{"formula": "β-trisilicon tetranitride", "case": "As-for-Si substitution, net spin 1 μB at charge 0 and 0 μB at charge -1, in a metastable form at charge 0", "xc": "DFT-r2SCAN", "remark": "it has rearranged away from the named sites; one charge is never the lowest (negative U); from an extrapolated curve; such barriers missed their lab check, and real ones can be far lower", "hole capture barrier Eb (classical, CCD, initial charge state q = -1) [eV]": 0.07}
{"formula": "(110)-oriented tungsten with a clean surface", "case": "etch step HF(g) → F (on 1 W) + H (on 2 W) (HF breaking its H-F bond), 1.13 nm² cell", "xc": "RPBE//r2SCAN+rVV10", "remark": "not checked against measurements", "intrinsic barrier from the adsorbed state [eV]": 0.13, "transition-state energy relative to the separated reactants [eV]": 0.13, "barrier height for the reverse reaction [eV]": 1.58}